Computed values

- ordered Ga0.5Al0.5PO4 (No. 5), absolute temperature 300 K: DFT-r2SCAN four-phonon share of heat-carrying phonon scattering in per cent 14, percentage of lattice thermal conductivity from wave-like tunnelling 6
- BaSrBiSbO6 (No. 146): DFT-r2SCAN hole polaron effective mass 2.8 m₀
- Zr2NiAs2 (No. 194): r2SCAN with spin–orbit coupling (remark: The undoped crystal's own electrons and holes change the coefficient by 10 μV/K or more up to 10²¹ per cm³ at 300 K, up to 10²¹ at 600 K and up to 10²¹ at 900 K, and the second set's often at heavier doping and lower temperature too. Those values, of which some even have their sign reversed, hang on the overlap, and on giving electrons and holes the same relaxation time. r2SCAN can close a real gap. HSE06 gives these bands no gap) intrinsic Seebeck coefficient at 600 K with DOS scattering -2 μV K⁻¹, intrinsic Seebeck coefficient at 900 K with DOS scattering -4 μV K⁻¹
- Sr3B6O11F2 (P21), B vacancy, site 2a at 0.1 0.86 0.94, in the growth that favours it most: r2SCAN with HSE06 band edges formation energy at the VBM for charge state -1 7.54 eV